InGa2AlO6 (space group Cm, monoclinic), +0.75% shear, axes [001] and [010]
functional: MACE-MPA-0 (machine-learned potential)
ΔE vs. the undeformed cell: 0.078 meV atom⁻¹
shear component of the stress tensor: 0.289 GPa

Sc4InN5 (space group Immm), -1.6% biaxial strain in the (010) plane
functional: LDA
ΔE vs. the undeformed cell: 8.681 meV atom⁻¹
mean in-plane stress (negative in compression): -8.016 GPa

SnSiO4 (space group F222, orthorhombic), -2% equibiaxial strain in (001)
functional: PBE+D3(BJ)
ΔE vs. the undeformed cell: 2.469 meV atom⁻¹
mean in-plane stress (negative in compression): -1.141 GPa

Nb2AsP (space group Imm2), -1% uniaxial strain along [001]
functional: SevenNet-0 (machine-learned potential)
ΔE vs. the undeformed cell: 0.683 meV atom⁻¹
σ_uniaxial (tensile > 0): -1.282 GPa

Ge2SSe, sheet, -2.4% biaxial strain in its plane
functional: PBE
ΔE vs. the undeformed cell: 8.607 meV atom⁻¹
average in-plane stress σ_2D (+ tensile, − compressive): -1.436 N/m

Ba4CaZr5O15 (space group Cmmm, orthorhombic), +1% axial strain in the [001] direction
functional: PET-OMat-S (machine-learned potential)
ΔE vs. the undeformed cell: 1.134 meV atom⁻¹
σ_uniaxial (tensile > 0): 2.407 GPa

TiSn3Se8 (space group C2/m, monoclinic), +1% equibiaxial strain in (100)
functional: r²SCAN+D3(BJ)
ΔE vs. the undeformed cell: 1.844 meV atom⁻¹
mean in-plane stress (negative in compression): 1.177 GPa

tetragonal SiS2 (space group I-42d, tetragonal), (001) biaxial strain, ε_∥ = +1.5%, ε_⊥ = 0
functional: PET-OMat-S (machine-learned potential)
ΔE vs. the undeformed cell: 1.432 meV atom⁻¹
mean in-plane stress (negative in compression): 0.640 GPa

Al5As4Sb (space group R3m), +1.6% uniaxial strain along [0001]
functional: GFN1-xTB (tight binding)
ΔE vs. the undeformed cell: 1.708 meV atom⁻¹
σ_uniaxial (tensile > 0): 1.512 GPa

FeNiB (space group Ima2, orthorhombic), ε = +2.4% along [010], all other strain components zero
functional: PET-OMat-S (machine-learned potential)
ΔE vs. the undeformed cell: 6.039 meV atom⁻¹
σ_uniaxial (tensile > 0): 8.643 GPa

Mn3Pt (space group P63/mmc, hexagonal), +1.5% axial strain in the [1-100] direction
functional: r2SCAN
remark: doubtful: it includes the strain energy of another functional's geometry
ΔE vs. the undeformed cell: -2.471 meV atom⁻¹

Ni4GeSi3 (space group Pm), +0.8% biaxial strain in the (001) plane
functional: GFN1-xTB (tight binding)
remark: doubtful: it relaxed to a cell whose proportions differ from the given one's by over 8%
ΔE vs. the undeformed cell: 0.654 meV atom⁻¹
mean in-plane stress (negative in compression): 1.049 GPa

Cd3BeS3Se (space group R3m, rhombohedral), +4.5% shear, axes [1-100] and [11-20]
functional: PBEsol
ΔE vs. the undeformed cell: 3.705 meV atom⁻¹
shear component of the stress tensor: 1.175 GPa

HfZrO4 (space group P-4m2, tetragonal), ε = -3% along [001], all other strain components zero
functional: PBEsol
ΔE vs. the undeformed cell: 11.73 meV atom⁻¹
σ_uniaxial (tensile > 0): -11.64 GPa

Sn3SiO8 (space group R-3, rhombohedral), -1% equibiaxial strain in (0001)
functional: rigid-ion Morse (force field)
ΔE vs. the undeformed cell: 3.774 meV atom⁻¹
mean in-plane stress (negative in compression): -5.995 GPa

SnGe5Si10 (space group P1, triclinic), ε = -3.6% along [010], all other strain components zero
functional: GFN1-xTB (tight binding)
ΔE vs. the undeformed cell: 13.73 meV atom⁻¹
σ_uniaxial (tensile > 0): -5.383 GPa